With r²SCAN+rVV10, we obtain for an atomically thin sheet of AsSbCl3I3 [P3] (N = 2 layers) (remark: doubtful) a CBM depth below vacuum of 4.18 eV.
With r²SCAN+rVV10, we obtain for a (010)-oriented surface of indium gallium phosphide (In$_3$GaP$_4$) [Cm, No. 8] (6.1 Å slab) a CBM depth below vacuum of 4.63 eV.
With LDA, we obtain for a sheet of WMoS4 [Pmmn] (1 layer) a CBM depth below vacuum of 4.27 eV.
With PBEsol, we obtain for the (100) surface of ZnSiO3 [C2/m] (5.9 Å film) a CBM depth below vacuum of 4.33 eV.
With PBEsol, we obtain for a (010) film of InAlN2 (about 12 Å thick (on the ordered crystal's own axes), with Ga for the outermost In) a CBM depth below vacuum of 4.26 eV.
With PBEsol, we obtain for a two-dimensional crystal of Sb$_2$S$_3$ a CBM depth below vacuum of 4.76 eV.
Calculations on a (110) surface slab of zinc oxide (ZnO) (approximately 10 Å thick) with PBE yield a CBM depth below vacuum of 4.85 eV.
With PBEsol, we obtain for the (100) surface of Cd3SSeTe [Imm2] (6.6 Å film) a CBM depth below vacuum of 4.24 eV.
With PBE, we obtain for a (11$\bar{2}$0)-oriented surface of delafossite InCuO$_2$ (5.0 Å slab) a CBM depth below vacuum of 4.34 eV.
With HSE06, we obtain for a two-dimensional crystal of SrSbSe$_3$ a CBM depth below vacuum of 4.30 eV.
Calculations on a sheet of InSb2Se4Br [C2/m] (2 layers) with LDA yield a CBM depth below vacuum of 4.63 eV.
Calculations on the (11-20) surface of InAl4P5 [R3m] (7.8 Å film) with PBE yield a CBM depth below vacuum of 4.29 eV.
With PBEsol+D3(BJ), we obtain for the (100) surface of CsBaI3 [Pnma] (9.1 Å film) a CBM depth below vacuum of 2.32 eV.
Calculations on a (11$\bar{2}$0)-oriented surface of GeSi$_2$C$_2$Sn [P3m1, No. 156] (3.5 Å slab) with LDA yield a CBM depth below vacuum of 4.33 eV.
With PBE, we obtain for a sheet of SnPtS4 a CBM depth below vacuum of 4.80 eV.
With PBE, we obtain for a (100)-oriented surface of zirconium titanium oxide (ZrTi$_3$O$_8$) [Cmmm, No. 65] (9.7 Å slab) a CBM depth below vacuum of 5.63 eV.